GaBN₂ (space group R3m)
functional: DSH
calculated smallest valence-to-conduction band gap at the same k-point: 5.316 eV